Q: What does r2SCAN meta-GGA give for a two-dimensional (2D) nanosheet of Cl2NbS2 (space group C2/m, No. 12) (layer count 2)?
A: The electron affinity (EA) is 4.04 eV.

Task: estimate the r2SCAN meta-GGA result for a (11-20) slab of AgAsBiI (space group R3m, No. 160) (t_film = 12.5 Å) (remark: doubtful: the cells may differ in a second way, such as a distortion that only some of them made, so their differences needn't come from the stated change).
Answer: electron affinity (EA) 3.89 eV

Q: What does PBE+U give for a (100) slab of magnesium titanate (MgTiO3) (space group C2/m, No. 12) (t_film = 6.3 Å)?
A: The electron affinity (EA) is 3.19 eV.

Q: What does DFT (PBE) give for the (11-20) surface of Al2AsSb (space group P3m1) (6.3 Å film)?
A: The electron affinity (EA) is 4.61 eV.